Within PBEsol, In5Sn6 (C2/m) is found to have a volume of 27 Å³/atom.

Within PBEsol, SrSiV₂O₈ (P3̄, No. 147) (remark: doubtful: the cell is unstable against strain in DFT) is found to have an elastic constant C44 of 37.36 GPa, a Poisson's ratio (Hill average) of 0.273, a longitudinal speed of sound in a polycrystal of 6.072 km/s, a transverse speed of sound in a polycrystal of 3.391 km/s and an elastic Debye temperature of 474.4 K.

PdAuIn (112̄0) (R3̄m, No. 166) (t_film = 4.4 Å) was studied in rev-vdW-DF2, where its density of states within about 0.2 eV of the Fermi level equals 0.558 states/eV per atom.

Within r2SCAN, a neutral Ti monovacancy (site 2 of 3) in Zr₃Ta₂Ti₃Si₈ (Pm, No. 6) (32-atom supercell) is found to have a density of states within about 0.4 eV of the Fermi level of 0.404 states/eV per atom.

Within PBEsol, a neutral Sb monovacancy (site 1 of 3) in In₇GaAs₅Sb₃ (R3m, No. 160) (48-atom host supercell, chemical potentials taken from the elemental phases) (remark: doubtful: it relaxed to a cell whose proportions differ from the given one's by over 8%) is found to have a defect formation energy of 1.6 eV.

The (100) surface of Cr5Al (Cmmm) (8.2 Å film) was studied in BLYP (remark: doubtful: it includes the strain energy of another functional's geometry), where its surface energy equals 2.1 J/m2.

eta-trimanganese dinitride (110) (t_film = 7.9 Å) was studied in HSE06 (remark: not the ground state), where its calculated band gap equals 0.0 eV.

Within r2SCAN, Pt₄Ni (I4/m, No. 87) is found to have a density of states within about 0.2 eV of the Fermi level of 1.203 states/eV per atom, a spin polarisation near the Fermi level of -41.43 % and a largest spin moment on one atom of 1.031 μB.